Simulation summary

Crystal, Symmetry, System, Theory, Remark, Substitution energy E_sub [eV]
YSc4InN6, Pm, "point defect Pb_{Sc} (site 2 of 4), 1 out of 16", OFR2, -, 6.71
Al6Ge5, R-3c, "point defect Ag_{Ge} (6-fold site), 1 out of 20", DFT-HSE06, doubtful: it includes the strain energy of another functional's geometry, 1.40
Sc4SiS3, I4/mmm, "point defect P_{S} (site 1 of 2), 1 out of 12", DFT-PBEsol, -, 0.90
ReSTe, I-4m2, "Ce substituting for Re, 1 in 8", DFT-HSE06, doubtful: it includes the strain energy of another functional's geometry, -1.67
AgAl7, Fm-3m, "point defect Cd_{Ag}, 1 out of 4", PET-OMat-S (machine-learned potential), -, 0.59
Fe13Co2Ni, P4/mmm, "point defect Mn_{Co} (site 1 of 2), 1 out of 4", DFT-PBEsol, -, 0.44
chalcopyrite CdSnAs2, -, "point defect Al_{Cd}, 1 out of 8", rev-vdW-DF2, doubtful, -0.42
Ag4GeSb3Te8, R-3m, "point defect Se_{Te} (next to 3 Ag and 3 Sb), 1 out of 16", r2SCAN+SOC, doubtful: it includes the strain energy of another functional's geometry, -0.19
LaRh6Si4, P-6m2, "point defect As_{Si} (8-fold site), 1 out of 12", DFT-r2SCAN, -, 0.53
Ag2CuPTe4, I-4, "point defect Au_{Ag} (site 2 of 2), 1 out of 8", DFT-r2SCAN, -, 0.25
PdAgF4, C2/c, "point defect Cl_{F} (2-fold site), 1 out of 16", DFT (LDA), doubtful: it includes the strain energy of another functional's geometry, 1.00
LiLuC2O6, R-3, "Pb substituting for Lu, 1 in 4", MACE-MPA-0 (machine-learned potential), -, 6.77